First-principles data

Crystal & Space group & Method & Photon energy at which the absorption coefficient reaches 10 μm⁻¹ [eV] & Optical reflectance for 589 nm light [%] & Refractive index at a wavelength of 589 nm & Extinction coefficient κ (λ = 589 nm) & Refractive index at a wavelength of 193 nm & Extinction coefficient κ (λ = 193 nm) \\
\hline
AgAlGeS4 & P1 & TASK & 3.284 & 17.21 & 2.413 & 0.097 & 2.434 & 1.001 \\